DFT results

YScOsO6 (P-31c); hybrid DFT (HSE06); theoretical smallest direct band-gap energy E_g,dir 0.60 eV
BOF (Cm, no. 8); hybrid DFT (HSE06); theoretical smallest direct band-gap energy E_g,dir 9.00 eV; theoretical band gap with SOC 9.00 eV
Tl3MgIn3Br8 (R-3m); hybrid DFT (HSE06); theoretical smallest direct band-gap energy E_g,dir 2.41 eV; theoretical band gap with SOC 2.27 eV; theoretical direct band gap with SOC 2.27 eV
SnCa3S4 (P4/mmm, no. 123); DFT (r2SCAN); theoretical smallest direct band-gap energy E_g,dir 0.57 eV; theoretical band gap with SOC 0.50 eV